DFT results

1. CaAg2 (space group No. 74), zirconium dopant on a calcium site, site fraction 1/8: r2SCAN+SOC average DOS within approximately ±0.4 eV of the Fermi level 0.517 states/eV per atom
2. BaCa3Pd (space group No. 221), cadmium dopant on a palladium site, site fraction 1/8: r²SCAN average DOS within approximately ±0.4 eV of the Fermi level 0.875 states/eV per atom
3. Nb3V2C2N3 (space group P3m1), neutral V-on-Nb antisite (site 3 of 3), 40-atom cell: r²SCAN average DOS within approximately ±0.4 eV of the Fermi level 0.525 states/eV per atom
4. K2TiFeO6 (space group No. 99), niobium dopant on a titanium site, site fraction 1/4: r²SCAN (remark: doubtful) average DOS within approximately ±0.4 eV of the Fermi level 0.140 states/eV per atom, degree of spin polarisation around EF 24.60 %, net magnetic moment of the simulation cell (spin only) 10.1 Bohr magnetons
5. LaRh2CoB (space group P4/mmm): vdW-DF-cx average DOS within approximately ±0.4 eV of the Fermi level 0.619 states/eV per atom, degree of spin polarisation around EF -45.83 %, largest single-site spin moment (m_max) 0.676 Bohr magnetons
6. Y3AuZn2 (space group No. 123): LDA average DOS within approximately ±0.4 eV of the Fermi level 0.768 states/eV per atom
7. HfZr3WC5 (space group No. 160): HSE06 (remark: doubtful: the cells may differ in a second way, such as a distortion that only some of them made, so their differences needn't come from the stated change) average DOS within approximately ±0.4 eV of the Fermi level 0.166 states/eV per atom
8. CuAu-type NbIr, aluminum dopant on a niobium site, 25% Al doping: optB88-vdW average DOS within approximately ±0.4 eV of the Fermi level 0.707 states/eV per atom
9. RuAgCuO4 (space group No. 74), iridium dopant on a ruthenium site, site fraction 1/4: r2SCAN+rVV10 average DOS within approximately ±0.4 eV of the Fermi level 0.284 states/eV per atom, degree of spin polarisation around EF -7.29 %, net magnetic moment of the simulation cell (spin only) 6.896 Bohr magnetons, largest single-site spin moment (m_max) 1.577 Bohr magnetons
10. Ti7CN6 (space group No. 12): HSE06 average DOS within approximately ±0.4 eV of the Fermi level 0.317 states/eV per atom
11. PtCu2Ag3 (space group Cm): PBEsol average DOS within approximately ±0.4 eV of the Fermi level 0.332 states/eV per atom, mixing enthalpy with respect to C2/m PtCu5 and C2/m PtAg5 56.98 meV per atom
12. TaSn3S8 (space group No. 164): rVV10 average DOS within approximately ±0.4 eV of the Fermi level 0.222 states/eV per atom
13. La2RhBi4 (space group P-4m2): HSE06 average DOS within approximately ±0.4 eV of the Fermi level 0.548 states/eV per atom
14. Mg4Pt5Al (space group P4/mmm), Zn substituting for Al, 1 in 4: HSE06 average DOS within approximately ±0.4 eV of the Fermi level 0.200 states/eV per atom
15. LaTa2N4 (space group No. 63), neutral nitrogen-site vacancy (next to 2 Ta), 42-atom supercell: PBEsol average DOS within approximately ±0.4 eV of the Fermi level 0.229 states/eV per atom
16. RuNiSi (space group No. 156), platinum dopant on a ruthenium site (next to 5 Ni, 3 Ru and 6 Si), 8.33% Pt doping: r²SCAN average DOS within approximately ±0.4 eV of the Fermi level 0.560 states/eV per atom